Calculated properties

NaGeO₆I (space group P312, trigonal) was studied in r²SCAN, where its lowest optical phonon at the zone centre (negative if imaginary) equals 161.9 cm⁻¹.
Within HSE06, Ge₂N₂O (space group Cmc2₁, orthorhombic) (+2% uniaxial strain along [010], other dimensions held) is found to have a calculated smallest direct gap of 4.423 eV.
Within r²SCAN, ZrSe2 (space group P63mc) is found to have a calculated band gap of 0.77 eV. Measurements on ZrSe2 (1T, P-3m1) find a band gap of 1.1 eV.
ordered Zn₀.₅Cd₀.₅S₀.₅Se₀.₅ (space group Cm, monoclinic) was studied in HSE06, where its energy of formation equals -0.83 eV/atom.
Within LDA, Hf₆SeS₅ (space group P-62m, hexagonal) is found to have a density of states within about 0.4 eV of the Fermi level of 0.329 states/eV per atom.
ordered GaTe₀.₂₅Se₀.₂₅S₀.₅ (space group Cm, monoclinic) (+2% biaxial strain in the (100) plane, other dimensions held) was studied in HSE06+D3(BJ), where its calculated smallest direct gap equals 1.316 eV, its energy relative to the unstrained cell equals 7.405 meV/atom and its mean in-plane stress, positive in tension equals 2.377 GPa.
Al₂GaPSb₂ (space group Imm2, orthorhombic) was studied in TM, where its volume equals 25.6 Å³/atom.
AlKS₂ (space group Ama2, orthorhombic) was studied in HSE06, where its highest zone-centre vibration of the computed cell equals 543.2 cm⁻¹.
Within BEEF-vdW, In₂OsTi (space group F-43m, cubic) (remark: without LO-TO splitting) is found to have a top optical phonon of 195 cm-1.
Al₂Ti₆O (space group Fm-3m, cubic) was studied in r²SCAN (remark: without LO-TO splitting), where its top optical phonon equals 487 cm-1.
MoTaC2 (space group P63/mmc) was studied in GGA-PBEsol, where its density of states within about 0.2 eV of the Fermi level equals 0.447 states/eV per atom, its shear modulus (Hill average) equals 212.9 GPa, its Young's modulus (Hill average) equals 529.0 GPa, its elastic constant C11 equals 570.1 GPa, its elastic constant C12 equals 199.1 GPa and its elastic constant C13 equals 191.0 GPa.
Within GGA-PBEsol, SnZnTi₂ (space group P4/mmm, tetragonal) (on the lattice of Ti2ZnAl) is found to have a density of states within about 0.2 eV of the Fermi level of 0.832 states/eV per atom, a mean Fermi velocity of 3.135 10⁵ m/s, a Drude plasma energy (mean over directions) of 4.262 eV, a Drude plasma energy (in the basal plane) of 4.731 eV, a Drude plasma energy (along c) of 3.119 eV and a resistivity times mean free path, ρλ (mean over directions) of 9.946 10⁻¹⁶ Ω m².
CuCsC₂ (space group P4/mmm, tetragonal) (on the lattice of RbCuC2) was studied in HSE06, where its calculated smallest direct gap equals 2.723 eV.
ZnMg₂O₃ (space group P3m1, trigonal) (at 6 GPa) was studied in r²SCAN, where its mean lattice thermal conductivity at 300 K equals 33.00 W/(m K), its lattice thermal conductivity across the c axis at 300 K equals 41.01 W/(m K), its lattice thermal conductivity along the c axis at 300 K equals 16.99 W/(m K) and its mean lattice thermal conductivity at 300 K with a single isotope of each element equals 35.66 W/(m K).
B₅P₂AsBi₂ (space group C2, monoclinic) (at 10 GPa) was studied in r²SCAN (remark: without LO-TO splitting), where its top optical phonon equals 803 cm-1.
GeZr₄S₃Se₇ (space group P3m1, trigonal) was studied in rVV10, where its energy of formation equals -1.18 eV/atom.